r2SCAN predicts that SrCrIrO6 in P312 has an average chromium spin moment with its induced spin polarisation included of 1.59 μ_B and an average iridium spin moment with its induced spin polarisation included of 2.3 μ_B.
r2SCAN+rVV10 predicts that RaVSe3 in Cmc2_1 has an average vanadium spin moment with its induced spin polarisation included of 1 μ_B.
r2SCAN predicts that CaCu3Ga2Ru2O12 in C2/m has an average ruthenium spin moment with its induced spin polarisation included of 2.43 μ_B.
r2SCAN+U predicts that Na2NiSi4O10 in P-1 has an average nickel spin moment with its induced spin polarisation included of 2 μ_B.
r2SCAN+rVV10 gives AgCrP2Se6 in C2 an average chromium spin moment with its induced spin polarisation included of 3 μ_B.
r2SCAN gives Ba3OsN3 in P6_3/m (remark: With all its spins parallel, the crystal lies 52 meV per spin above this order in r2SCAN, which is far more than in the model. So its spins don't follow the model, and none of these values can be relied on) an average osmium spin moment with its induced spin polarisation included of 1.8 μ_B.
r2SCAN gives BaNbV2O8 in C2/m an average niobium spin moment with its induced spin polarisation included of 0.42 μ_B and an average vanadium spin moment with its induced spin polarisation included of 0.28 μ_B.
r2SCAN gives MnAl5 in P6_322 an average manganese spin moment with its induced spin polarisation included of 2.32 μ_B.
r2SCAN+U gives monoclinic Sr2FeWO6 an average iron spin moment with its induced spin polarisation included of 4 μ_B.
r2SCAN predicts that t-LiFeO2 in Pna2_1 has an average iron spin moment with its induced spin polarisation included of 4.64 μ_B.
r2SCAN predicts that SrAgMgF6 in P4_2nm has an average silver spin moment with its induced spin polarisation included of 1 μ_B.
r2SCAN gives Mn2Pd3O8 in C2/m an average manganese spin moment with its induced spin polarisation included of 4.9 μ_B.